Calculated properties

| Formula | Symmetry | System | Theory | Remark | Result |
|---|---|---|---|---|---|
| Ga3InP4 | R3m | -2.4% uniaxial strain along [1-100] | GGA-PBE | - | mean strain normal to the load axis 0.560 % |
| AsGa4P3 | P-43m | +2.4% uniaxial strain along [110] | LDA | - | calculated minimum direct energy gap 0.837 eV |
| MgO2Sn | P4mm | - | rev-vdW-DF2 | - | volume per atom 18.0 Å³ per atom |
| Co2Fe2NiPt | Amm2 | +1% biaxial strain in the (001) plane | EAM (force field) | - | strain-induced change in total energy 1.138 meV/atom; average in-plane stress (tensile positive) 1.597 GPa |
| GeHgLa2O6 | P4/mmm | - | GGA-PBEsol | - | calculated band gap 0.00 eV |
| AsCu6P3 | R-3m | - | RPBE | doubtful | electronic DOS in a window of about ±0.2 eV centered on the Fermi energy 0.602 states/eV per atom |
| La2PtAlPb2 | Imm2 | - | revPBE | - | electronic DOS in a window of about ±0.2 eV centered on the Fermi energy 0.679 states/eV per atom |
| CeLaMg2 | Fm-3m | - | r2SCAN+rVV10 | - | calculated band gap 0.00 eV |